First-principles data

Formula  Symmetry  System  Functional  Result
ordered GaP₀.₂₅As₀.₇₅  I4̄2m, tetragonal  keeping the In₄PAs₃ lattice  r²SCAN  mean nearest-neighbor separation 2.595 Å; mean bond length between the Ga site and its 4 nearest neighbours 2.623 Å
ordered W₀.₅Mo₀.₅O₃  -  2D slab, under an in-plane biaxial strain of +1.2%  GGA-PBE  mean nearest-neighbor separation 1.811 Å; out-of-plane distance between the outermost atoms 6.383 Å; first-shell W bond distance (max.) 1.958 Å
CaSnZr₂O₆ (calcium tin zirconium oxide)  Pmm2, orthorhombic  keeping the SrSnZr₂O₆ lattice  GGA-PBE  mean nearest-neighbor separation 2.112 Å; mean bond length between the Ca site and its 8 nearest neighbours 2.659 Å
GeO₈Ti₃  R3m, rhombohedral  under biaxial strain of +3.6% in the (0001) plane, other dimensions fixed  GGA-PBEsol  mean nearest-neighbor separation 1.814 Å; minimum first-shell distance around Ti 1.822 Å; first-shell Ti bond distance (max.) 1.856 Å
SrCuZnGe₂ (strontium copper zinc germanide)  I4̄m2, tetragonal  under biaxial strain of +1.5% in the (001) plane, other dimensions fixed  GGA-PBEsol  mean nearest-neighbor separation 2.678 Å; minimum first-shell distance around Cu 2.527 Å; first-shell Cu bond distance (max.) 2.527 Å
In7GaTeSe7  P3m1  +1.8% shear strain between [11-20] and [0001]  PBE+D3(BJ)  mean nearest-neighbor separation 2.662 Å; minimum first-shell distance around Ga 2.559 Å; first-shell Ga bond distance (max.) 2.630 Å
SSeV  -  2D slab  GGA-PBEsol  mean nearest-neighbor separation 2.369 Å; out-of-plane distance between the outermost atoms 3.041 Å; unit cell dimension a 3.198 Å; mean bond length between the V site and its 6 nearest neighbours 2.393 Å
AlNbO₄ (aluminum niobate)  P4̄m2, tetragonal  keeping the TiNbO₄ lattice  GGA-PBE  mean nearest-neighbor separation 1.935 Å; mean bond length between the Al site and its 4 nearest neighbours 1.940 Å
intermetallic PtAg  P6₃/mmc, hexagonal  keeping the CoAg lattice  GGA-PBEsol  mean nearest-neighbor separation 2.667 Å; mean bond length between the Pt site and its 12 nearest neighbours 2.689 Å
W₃AlC₂ (tungsten aluminum carbide)  P6₃/mmc, hexagonal  shear strain of +2.25% between the [112̄0] and [0001] directions  GGA-PBEsol  mean nearest-neighbor separation 2.218 Å; minimum first-shell distance around C 2.094 Å; first-shell C bond distance (max.) 2.183 Å
ordered BiInSe₀.₅Te₂.₅  -  2D slab  GGA-PBEsol  mean nearest-neighbor separation 2.924 Å; out-of-plane distance between the outermost atoms 7.120 Å; unit cell dimension a 4.195 Å; unit-cell parameter b 7.477 Å; mean bond length between the In site and its 6 nearest neighbours 2.993 Å
MgO2  R-3m  +1.8% shear strain between [1-100] and [0001]  GGA-PBE  mean nearest-neighbor separation 1.690 Å; minimum first-shell distance around O 1.487 Å; first-shell O bond distance (max.) 1.487 Å
HfZrO4  I41/a  +3% biaxial strain in the (001) plane, other dimensions held  r²SCAN  mean nearest-neighbor separation 2.071 Å; minimum first-shell distance around Hf 2.061 Å; first-shell Hf bond distance (max.) 2.061 Å
BaSr₂Ti₃O₉ (barium strontium titanium oxide)  P4/mmm, tetragonal  under biaxial strain of +1.6% in the (001) plane, other dimensions fixed  r²SCAN  mean nearest-neighbor separation 2.142 Å; minimum first-shell distance around O 1.942 Å; first-shell O bond distance (max.) 2.021 Å
ordered Hf₀.₅Zr₀.₅Si₂  Amm2, orthorhombic  keeping the HfTiSi₄ lattice  GGA-PBE  mean nearest-neighbor separation 2.532 Å; mean bond length between the Zr site and its 10 nearest neighbours 2.742 Å
Ge₃PbSi₂  P3m1, trigonal  under biaxial strain of +2.25% in the (0001) plane, other dimensions fixed  GGA-PBE  mean nearest-neighbor separation 2.506 Å; minimum first-shell distance around Si 2.433 Å; first-shell Si bond distance (max.) 2.550 Å
Al3NPAs  P3m1  +1.5% uniaxial strain along [0001], other dimensions held  GGA-PBE  mean nearest-neighbor separation 2.172 Å; minimum first-shell distance around Al 1.909 Å; first-shell Al bond distance (max.) 2.485 Å
TaN  Fm-3m  on the lattice of VN  GGA-PBEsol  mean nearest-neighbor separation 2.044 Å; mean bond length between the Ta site and its 6 nearest neighbours 2.044 Å
rock-salt titanium carbide  -  keeping the TiN lattice  GGA-PBE  mean nearest-neighbor separation 2.124 Å; mean bond length between the C site and its 6 nearest neighbours 2.124 Å
CoPt₃Ni₄Si₈ (cobalt platinum nickel silicide)  Cm, monoclinic  uniaxial ε_[001] = -1.5%, ε⊥ = 0  GGA-PBEsol  mean nearest-neighbor separation 2.292 Å; minimum first-shell distance around Pt 2.394 Å; first-shell Pt bond distance (max.) 2.842 Å
Bi₃SbSe₆  -  2D slab  GGA-PBEsol  mean nearest-neighbor separation 2.845 Å; out-of-plane distance between the outermost atoms 6.966 Å; unit cell dimension a 4.082 Å; unit-cell parameter b 7.080 Å; mean first-shell distance at the Se site 2.932 Å
ordered Hg₀.₅Zn₀.₅Te  P4̄m2, tetragonal  under biaxial strain of +3% in the (110) plane, other dimensions fixed  GGA-PBE  mean nearest-neighbor separation 2.796 Å; minimum first-shell distance around Hg 2.919 Å; first-shell Hg bond distance (max.) 2.919 Å
ordered Ta₀.₅Nb₀.₅N  P321, trigonal  uniaxial ε_[11̄00] = +1.5%, ε⊥ = 0  GGA-PBEsol  mean nearest-neighbor separation 2.083 Å; minimum first-shell distance around Nb 2.046 Å; first-shell Nb bond distance (max.) 2.174 Å
AlMnP₂S₆  -  2D slab  GGA-PBEsol  mean nearest-neighbor separation 2.150 Å; out-of-plane distance between the outermost atoms 3.062 Å; unit cell dimension a 5.900 Å; mean bond length between the Mn site and its 6 nearest neighbours 2.514 Å